First-principles data

crystal, space group, case, method, remark, ionization energy [eV]
monoclinic ordered Hf0.5Zr0.5O2, P21/m, "(010) surface plane, 5.4 Å film", HSE06@PBE, -, 7.8
Na3Bi, Fm-3m, "(110) surface, 5.4 Å film", hybrid DFT (HSE06), -, 3.1
monoclinic AlBNP, Cm, "(010) surface plane, 6.1 Å film", DFT (PBEsol), -, 5.0
trigonal GeSSe, P3m1, "2D sheet, 4 layers", PBEsol0, "doubtful: the step to a band edge, which was taken from another method's bands, may not hold here", 6.8